First-principles data

We ran DFT-HSE06 on a Si dangling bond (backed by three O) with added H near the interface of nitrided SiO2 on Si(110) (z = 6.1 Å into amorphous SiO2, with z = 0 at interface 1) (remark: one site in one model; shallow levels aren't counted; a lower structure may be missing) and found that its stable charge across the gap of Si is 0.00 e.